FePd₂Cu (I4/mmm, No. 139), spin-parallel state | DFT-HSE06 | calculated band gap: 0.00 eV